First-principles data

According to PBEsol (partly with r²SCAN force constants) + T-matrix and Boltzmann transport, In substituting for Mg (In_Mg) in rock-salt magnesium monoxide (q = +1, defect density 1×10²⁰ cm⁻³, without phonon-carrier scattering) (remark: the same calculation in r2SCAN missed its lab check on dopants that give free carriers; the defect's scattering is probably a little low) has a phonon thermal conductivity at 200 K of 57.1 W m⁻¹ K⁻¹, a phonon thermal conductivity at 400 K of 31.2 W m⁻¹ K⁻¹ and a phonon thermal conductivity at 600 K of 20.6 W m⁻¹ K⁻¹.

At the r²SCAN + a Boltzmann size-effect model level, WAlB [Cmcm] ((011) top surface, current along [100], single crystal with fully diffuse surfaces) (remark: not checked against measurements; its bulk resistivity comes from a calculation that missed its lab check) shows a ρ_film (5 nm, 295 K) of 23.6 μΩ cm, a ρ_film (10 nm, 295 K) of 18.1 μΩ cm and a ρ_film (20 nm, 295 K) of 15.0 μΩ cm.

At the rev-vdW-DF2 on r²SCAN+rVV10 geometries level, the reaction Si-O + H2O → Si-OH + H-O of one molecule with one Si-O bond in amorphous Na2Si2O5 network (at one 1.67 Å bond selected for low product energy, attacked Si coordinated by 4 O, leaving O by 2 Si and 1 Na, its other bonds at 92° and 150° to the breaking bond) (remark: not checked against measurements; a learned potential made the glass; other bonds change too; the search is unsure in glasses with a metal) shows a pre-reactive complex energy relative to the separated reactants (free molecule and empty glass) of 0.04 eV.

According to r²SCAN, B at a vacancy trap site in Rh (elemental rhodium) [No. 225] (remark: not checked against measurements) has a common logarithm of the vacancy content per matrix atom that puts half of the B in B–vacancy complexes at 100 °C of -9.5, a common logarithm of the vacancy content per matrix atom that puts half of the B in B–vacancy complexes at 400 °C of -5.8 and a common logarithm of the vacancy content per matrix atom that puts half of the B in B–vacancy complexes at 800 °C of -4.1.

At the TASK on r²SCAN geometries level, Ga-site-doped GaN (P63mc, [Zn]/([Zn]+[Ga]) = 6.25%, N_Zn = 2.7×10²¹ cm⁻³) (periodic neutral impurities, r2SCAN lattice of the undoped host, spin-orbit coupling neglected) (remark: the same calculation in HSE06 missed its lab check) shows a Burstein–Moss shift ΔEBM (undoped host, rigid bands, same hole concentration) of 0.491 eV, an optical effective mass of the undoped host at the same hole concentration in the rigid-band approximation of 1.38 m0 and an unscreened plasma energy of the undoped host in the rigid-band approximation at the same hole concentration of 1.65 eV.

At the transition-state theory on HSE06-D3(BJ)//r²SCAN+rVV10 level, the reaction butanal → C4H7O* + H* (by C-H scission) on amorphous MoO3 with 4.1 × 10¹⁴ OH/cm² (model of Mo native oxide) (A = 1.46 nm², P = 10 Pa) (remark: r2SCAN+rVV10 missed its lab check on sticking probabilities; from a constrained structure, not a true saddle; its electronic state is in doubt; one patch of a glass that a learned potential made; other bonds change too; the product can fall back, so it assumes a further step that takes 1 s; with estimated vibrations) shows a log10 of the net rate per site in s⁻¹ at 150 °C, ignoring competing reactions of -18.4, a log10 of the net rate per site in s⁻¹ at 250 °C, ignoring competing reactions of -15.1, a log10 of the net rate per site in s⁻¹ at 350 °C, ignoring competing reactions of -12.9 and a log10 of the net rate per site in s⁻¹ at 450 °C, ignoring competing reactions of -11.3.

At the transition-state theory on r²SCAN+rVV10 level, the reaction O-H* + MoO2Cl2 → O-MoO2Cl* + HCl at a full inhibitor layer of HCOOH (bound by HCOOH + OH* → CHO2* + H2O; 4.5 per nm²) on amorphous Al2O3 with 7.2 OH per nm² (1.11 nm² cell, gas at 10 Pa) (remark: not checked against measurements; an unconfirmed saddle; one patch of a glass that a learned potential made; the slab has a lower form; with estimated vibrations) shows an Arrhenius Ea of the reaction from the adsorbed state at 400 °C of 1.68 eV, a log10(ν / s⁻¹) of the reaction out of the adsorbed state at 400 °C of 13.2, a log10 of the rate constant from the adsorbed state in s⁻¹ at 400 °C of 0.7, a log10(k_rev/s⁻¹) at 400 °C of 10.9 and a log10 of the reactive sticking probability at 400 °C of -9.9.

At the ωB97X-D3(BJ) level, gaseous TiCl3(O2CH)⁻ (doublet, anion of: trichloro(formato)titanium) shows a Hirshfeld charge on Ti of 0.32 e, a lowest Hirshfeld (stockholder) charge at any one chlorine centre of -0.34 e, a maximum Hirshfeld atomic charge q_max(Cl) of -0.32 e, a Hirshfeld charge on the formato ligand of -0.34 e, a Hirshfeld spin density on Ti of 0.90 and a lowest spin population on an individual chlorine atom from Hirshfeld analysis of 0.02.

According to harmonic transition-state theory on r²SCAN+rVV10//rev-vdW-DF2, the reaction Al(acac)(CH3)* → Al(CH3)* + acac* on Cu(111) (acac: acetylacetonate) (remark: the same calculation in rev-vdW-DF2 missed its lab check on barriers) has a lg(k_fwd/s⁻¹) at 200 °C of -6.1, a lg(k_fwd/s⁻¹) at 300 °C of -2.7, a lg(k_fwd/s⁻¹) at 400 °C of -0.3 and a base-10 logarithm of the per-site reverse rate constant in s⁻¹ at 300 °C and unit coverages of 11.6.

According to CCSD(T)//ωB97X-D3(BJ), the RuOCl2 + O⁺ + 2e⁻ channel in the electron ionization of gas-phase RuO2Cl2 (remark: not checked against measurements; some of this molecule's thresholds have a large triples correction; a ground state's spin is unsure; spin-contaminated) has a thermodynamic threshold (T = 0 K) of 17.42 eV.

At the r²SCAN+rVV10//rev-vdW-DF2 level, atomic C adsorbed on Al/Sc-terminated Al3Sc(111) precovered with 13.8 Al per nm² (slab area 1.16 × 10⁻¹⁴ cm² per cell) (remark: the same calculation in rev-vdW-DF2 missed its lab check on clean surfaces) shows a formation energy with CH4(g) and H2(g) as reference states of 1.38 eV.

According to HSE06 on r²SCAN geometries, an In atom (bonded to 5 O at 2.06 to 2.36 Å) in amorphous InGaZnO4 of low density (5.53 g/cm³) (defect-free, quenched sample 8) (remark: such values missed their lab check, which had only other elements; a learned potential made the glass) has a ¹¹⁵In quadrupolar coupling constant C_Q of 495 MHz.

According to r²SCAN, an O atom (bonded to 4 In; 2.96 Å from the defect) at interstitial H (charge -1; as a hydroxyl; nearest metals Ga at 2.4 Å, In at 2.6 Å, Ga at 2.9 Å, Ga at 3.0 Å and Ga at 3.1 Å) in amorphous indium gallium oxide with an atomic In:Ga ratio of 1:1 (remark: such values missed their lab check; a learned potential made the glass; metals trap two of the electrons, and in HSE06 such forms are almost never as stable as charge +1; includes a lasting rearrangement of the glass) has a ¹⁷O C_Q of 2.74 MHz and an electric field gradient asymmetry parameter of 0.50.

At the ωB97M-V//ωB97X-D3(BJ) level, the gas-phase dissociative ionization e⁻ + Hf(tBu)Cl3 → Hf(tBu)Cl2 + Cl⁺ + 2 e⁻ (remark: not checked against measurements) shows a thermodynamic threshold (T = 0 K) of 18.42 eV.

At the PBEsol on r²SCAN geometries level, interstitial Na in amorphous TaN (atom relaxed after insertion at the largest voids, unweighted mean over sites) (remark: the same calculation in r2SCAN missed its lab check; a learned potential made the glass; single hops understate the barrier to diffusion) shows a smallest single-jump activation barrier of 2.04 eV and a solution energy at the transition state of the lowest-barrier hop (bulk Na reference) of 2.67 eV.

According to r²SCAN-D4//ωB97X-D3(BJ), the gas-phase dissociation Mo(iPr)F5 → MoF5 + iPr (remark: not checked against measurements) has a bond strength (BDE, 0 K) of 1.21 eV.

At the PBEsol + Boltzmann transport level, D019 Al3Y [P63/mmc] (remark: the same calculation in r2SCAN missed its lab check) shows a phonon-limited electrical resistivity along a at 295 K of 24.1 μΩ cm, a ρc(295 K), phonon-limited of 11.5 μΩ cm and a ρph,avg at 295 K (average over directions) of 17.7 μΩ cm.

According to PBEsol on r²SCAN+rVV10 geometries, rutile TiO2 with 1 Ti replaced by Al and 1 O by F in a supercell of 8 formula units (most stable candidate in the search, 0% biaxially strained (110) layer with Cm symmetry, rutile prototype axes with b ≥ a) (remark: this method missed its lab check) has an ε∞ along a of 6.31, a clamped-ion permittivity along the b axis of 6.31 and a cc component of the high-frequency dielectric tensor ε∞ of 7.38.

At the HSE06 level, Pt5Bi8I3 [No. 12] (r2SCAN-optimized geometry with lattice parameters b < c < a) (remark: without dispersion, so weakly bound layers or chains may lie too far apart) shows a ⟨vF⟩ of 5.76 ×10⁵ m/s.

At the r²SCAN on rescaled RPBE geometries level, O at a vacancy trap site in Ni (nickel) [No. 225] (ferromagnetic, O with 4 Ni neighbors) (remark: not checked against measurements; this functional tends to overestimate metals' moments) shows an interstitial O–vacancy binding energy without zero-point correction (positive = attractive) of 1.49 eV and an Eb(O–vacancy) for interstitial O (positive = attractive, incl. RPBE ZPE) of 1.51 eV.

At the PBEsol level, silicon atoms randomly occupying tungsten lattice sites in W2N (ditungsten nitride) [No. 141] (concentration 5% on the tungsten sublattice, 3.1 per 100 sites overall) (remark: many defects may have changed form on relaxing) shows a typical dNN(Si–Si) of 3.74 angstrom, a typical distance d(Si–N) to the closest N atom of 1.81 angstrom, a typical distance d(Si–W) to the closest W atom of 2.47 angstrom, a typical dNN(N–N) of 2.80 angstrom, a typical distance d(N–W) to the closest W atom of 2.09 angstrom and a typical dNN(W–W) of 2.72 angstrom.

According to r²SCAN+rVV10, one hafnium atom on free-standing graphene with a double vacancy whose 4 edge atoms are replaced by nitrogen (at the highest point of the minimum-energy path through the sheet) has a normal distance to the central plane of the 2D layer of 0.19 angstrom, an electrons lost by Hf according to Bader charge analysis of 2.00 e, a minimum Hf–N separation of 2.00 angstrom, a minimum Hf–C separation of 2.49 angstrom and an energy required to deform the sheet of 1.46 eV.

At the r²SCAN+rVV10 level, bis(cyclopentadienyl)dimethylhafnium adsorbed on a full inhibitor layer of pyridine (bound by pyridine → C5H4N* + ½ H2; 4.7 per nm²), less one molecule per cell, on clean tungsten (110) surface (1.48 nm² of surface per supercell) (remark: not checked against measurements) shows a ΔE_ads for the molecularly adsorbed state (negative = stable) of -1.25 eV.

According to r²SCAN+rVV10, (0001)-oriented wurtzite-type AlN between Co(0001) electrodes at zero bias (8 cation planes thick, hcp Co strained to fit the film, abrupt single-domain model) (remark: the same calculation in HSE06 missed its lab check; an electrode reconstructed) has a conduction-band offset from the electrode Fermi level (P away from the interface) of 2.86 eV, a Φn (P pointing toward the interface) of 3.01 eV, a hole Schottky barrier height with polarization pointing away from the interface of 2.07 eV and a p-type Schottky barrier with polarisation pointing towards the interface of 1.92 eV.

At the ωB97M-V with measured sublimation enthalpies level, conversion of one Mo(CH2CHCH2)4(g) with 12 O2(g) to Mo(s), releasing 12 CO2(g) and 10 H2(g) (remark: this method missed its lab check) shows a reaction enthalpy at 298 K of -51.31 eV.

At the r²SCAN+rVV10 level, the reaction SiHCl3(g) → SiHCl2* + Cl* (dissociative adsorption) at the two atoms of one dimer (bare Si and bare Si) on hydrogen-covered Si(001)-(2×1) surface, apart from the reaction site, with one tin atom directly underneath that site (slab model with a 2.36 nm² lateral cell) (remark: this method missed its lab check on barriers) shows a transition-state energy relative to the adsorbed state of 0.19 eV, an apparent barrier referenced to separated reactants of -0.20 eV, a backward reaction barrier of 2.22 eV and an overall energy barrier (largest rise from any state to a later one) of 0.19 eV.

According to PBEsol ΔSCF on r²SCAN+rVV10 geometries, a Ti atom (in C6H18N3Ti; bonded to 3 N, and to 3 O of the surface) of the adsorbed product of the step O-H* + Ti(NMe2)4 → O-Ti(NMe2)3* + HNMe2 on amorphous Ta2O5 with 4.7 OH groups/nm² (θ = 0.79 nm⁻²) (remark: its lab check passed, but had no case like this; one small patch, and a learned potential made the glass; the surface is metastable, as it has a lower form; its calibration, in a metal, may not carry over; the product may have lower forms; less sure for a transition metal in a compound) has a BE(Ti 2p3/2) relative to E_vac of the surface prior to adsorption (single-line experimental calibration) of 460.73 eV.

At the PBEsol level, the band of the antisymmetric P-H stretch of PH2 bonded to Si (one mode per cell) at the reacting site after the step PH3(g) → PH2* + H* (at two neighbouring top atoms (bare Si and bare Si)) on otherwise H-passivated (111) surface of Si (computational cell 1.2 nm² in area) (remark: the product may have lower forms) shows a vibrational frequency in the harmonic approximation of 2303 cm⁻¹.

According to r²SCAN+rVV10, initially bare Pt(111), after adsorbing 15.0 O per nm² (0.80 nm² cell) (remark: a rebuilt layer, which a real surface needn't reach; from a provisional projection; r2SCAN+rVV10's magnetism here may be an artefact) has a mean O-Pt ICOHP for added O bonded to 3 Pt of -3.32 eV and a mean O-Pt bond order (ICOBI) for added O bonded to 3 Pt of 0.45.

According to HSE06, BaZnSi [No. 194] (geometry optimized at the r²SCAN level) has a ⟨vF⟩ of 5.33 ×10⁵ m/s.

At the ωB97X-D3(BJ) level, gaseous CrCl2⁺ (quartet, cation of: chromium dichloride) shows a zero-point vibrational energy of 0.071 eV.

According to HSE06 on r²SCAN geometries, an H atom (of a hydroxyl; nearest O at 1.012 and 1.62 Å; its O has Zn at 2.10 Å (which has 4 O), In at 2.17 Å (5 O), In at 2.27 Å (5 O)) at an O vacancy holding two H (charge +2; as one H on metal and a hydroxyl; the missing O was bonded to 3 In and 1 Zn; nearest metals Zn at 1.9 Å, In at 2.1 Å, In at 2.2 Å, In at 2.4 Å and In at 3.6 Å) in amorphous In-Ga-Zn-O (In:Ga:Zn = 4:1:1) (remark: such values missed their lab check, which had only other elements; a learned potential made the glass) has a quadrupolar coupling C_Q(²H) of 0.165 MHz and an electric field gradient asymmetry parameter of 0.04.